- tetragonal AlFeNa2O4 (space group P4_1, No. 76): r²SCAN+U, with HSE06's ε∞ largest longitudinal piezoelectric voltage coefficient 2.2 mV m/N, largest coupling of a longitudinal thickness vibration 0.0 %, largest coupling of a shear thickness vibration 0.0 %, largest harvesting figure e31,f²/ε 0.0 GPa